Crystal & Symmetry & Case & Theory & Result \\
\hline
Nb₆NiAl & Pm3̄ & - & DFT (r2SCAN) & ΔHf -0.13 eV per atom \\
Zn₂W₃O₈ & P6₃mc & - & hybrid DFT (HSE06) & calculated bandgap energy 3.05 eV \\
Hf₂Ta₆MoSn₃(191) slab & Cccm & - & DFT (r2SCAN) & E_surf 1.88 J/m^2 \\
TlBa₂F₇ & P2₁/c & - & r²SCAN+rVV10 & ΔHf -3.42 eV per atom \\
Ag2HgSiTe4 & I-4 & temperature: 600, bands: hse06, carriers: electrons, doping: 19 & strained cells' levels (r²SCAN, without spin-orbit coupling) & electron deformation potential 5.7 eV \\
CuGaSi₂As₄(110) slab & Pc & - & DFT (r2SCAN) & E_surf 0.70 J/m^2 \\
EuPd₃Se₄ & Pm3̄n & - & DFT (r2SCAN) & direction-averaged CLTE at 300 K (full QHA with r2SCAN) 9.2 ppm/°C; absolute ratio of negative- to positive-Grüneisen mode contributions to thermal expansion at 300 K, calculated with r²SCAN 6 %; r2SCAN-estimated thermal pressure coefficient αK_T at high temperature 2.35 MPa/K \\
Rb2Ba2Mg7Ga4F24 & Fd-3m & (100) surface & DFT (r2SCAN) & E_surf 0.43 J/m^2 \\